Q: What does DD-r2SCAN give for a pair made of lutetium replacing hafnium and lutetium replacing hafnium (Lu_{Hf}–Lu_{Hf}) in m-HfO₂ (spin-polarized, total moment 0 μB at charge state 0 and 1 μB at charge state -1, not the lowest-energy structure but a metastable one at charge state -1) (remark: one charge is never the lowest (negative U); from an extrapolated curve; such values missed their lab check)?
A: The structural relaxation energy of the q = 0 state from the atomic positions of the q = -1 state is 2.86 eV.